Compound & Space group & Functional & Net magnetic moment [μB per atom] \\
\hline
NpH4I5 & P1 & r2SCAN+rVV10 & 0.00 \\
CoRh$_{2}$Ga$_{4}$ & R$\bar{3}$m, rhombohedral & DFT-r2SCAN & 0.00 \\